* Im-3m Ta(110) on P-62m TaN(11-20): r2SCAN+rVV10 contact potential difference V$_{CPD}$ -0.14 eV